DFT results

* monoclinic HfO₂(001) after fluorination, with 7.6 F atoms/nm² in bridge sites, C atom (bonded to 2 O and C) of intact adsorbed acetic acid, surface concentration Γ = 0.95 nm⁻²: r2SCAN on r2SCAN+rVV10 geometries (remark: one of several forms of this termination; the surface is metastable, as it has a lower form) Bader charge of C (ground state) 1.59 e
* 4H-SiC (space group P63mc), F on C's site next to Ti on Si's site, 4H polytype, charge +3, on the C site with 4 Si at 1.88 to 1.90 Å and the Si site with 4 C at 1.88 to 1.89 Å, atom: C with 3 Si at 1.88 to 1.89 Å and 1 Ti at 1.96 Å, 2.0 Å from the defect: r²SCAN Bader charge of C (ground state) -2.42 e, change in the Bader charge of C (from the perfect crystal) 0.31 e